Calculated properties

- Cu, (0001)-oriented film, thickness of about 14 Å, with substitution of the outermost Cu by Ag: DFT (LDA) calculated band gap 0.00 eV
- CuPt-ordered Ga₀.₅Al₀.₅As, (11-20) face, film thickness 6.1 Å: HSE06@PBE calculated band gap 0.93 eV